We ran r²SCAN+SOC on trigonal Mg<sub>2</sub>S<sub>3</sub>TeZn<sub>2</sub> in No. 156 and found that its calculated smallest direct gap is 0.393 eV.
When In2Sb in P63/mmc is calculated with rev-vdW-DF2, the volume is 28.3 Å³/atom.